Computed values

Na2Au2Zn (I4/mmm) by r2SCAN, from the optical spectrum => Drude plasma energy ħω_p 6.67 eV
Ge4Te5 (P-3m1) by r2SCAN+D4, from the optical spectrum => Drude plasma energy ħω_p 3.68 eV
In3TaS2 (R3m) by r2SCAN+rVV10, from the optical spectrum => Drude plasma energy ħω_p 5.67 eV
CaHfZrN3 (P-3m1) by r2SCAN, from the optical spectrum => Drude plasma energy ħω_p 4.29 eV